Calculated properties

formula & symmetry & case & method & result \\
\hline
Sr3Ru2O7 & I4/mmm & - & vdW-DF & net magnetic moment 0.29 μB per atom \\
GeH$_{3}$BCl$_{5}$NSi & P2$_{1}$/m & at 1 GPa & r²SCAN-L & mean electron effective mass 2.57 electron masses \\
ZrSPo & Pnma & +2% axial strain in the [100] direction & r²SCAN+rVV10 & volume 28.8 Å³ per atom \\
KGaGeO4 & I-4 & -3% uniaxial strain along [110], other dimensions held & CHGNet 0.3.0 (machine-learned potential) & energy relative to the unstrained cell 3.381 meV/atom; uniaxial stress, positive in tension -2.088 GPa \\